{"compound": "ordered AlSb0.75As0.25", "space_group": "P-43m", "system": "Al-site K (K_Al), an ordered alloy", "method": "DD-RSH-CAM", "remark": "spin-orbit coupling matters here, and is left out; a charge may not be stable", "(0/−) level relative to the valence band maximum [eV]": 0.47, "(0/−) level's depth below the conduction band minimum [eV]": 1.00}
{"compound": "ordered Ga0.75Al0.25P", "space_group": "P-43m", "system": "Ga-site Nb (Nb_Ga), an ordered alloy", "method": "HSE06", "remark": "less sure for a partly filled d or f shell; a charge may not be stable", "(2+/+) level relative to the valence band maximum [eV]": 0.11, "(2+/+) level's depth below the conduction band minimum [eV]": 2.18, "(0/−) level relative to the valence band maximum [eV]": 2.20, "(0/−) level's depth below the conduction band minimum [eV]": 0.09}